Calculated properties

r2SCAN+rVV10 gives UC5O6N2H2 (C2/c) an exfoliation energy without dispersion correction of 3.1 meV/Å². r2SCAN+D4 gives alpha-MoO3 (Pnma) an exfoliation energy without dispersion correction of 7.3 meV/Å². r2SCAN+rVV10 predicts that Ni2SSe2Ta (P21/m, no. 11) has an exfoliation energy without dispersion correction of 5 meV/Å². r2SCAN+rVV10 gives YTe3 (yttrium tritelluride) (Cmcm, no. 63) an exfoliation energy without dispersion correction of 5.9 meV/Å². r2SCAN+rVV10 predicts that NbSe3 (niobium triselenide) (P21/m, no. 11) has an exfoliation energy without dispersion correction of 5.5 meV/Å².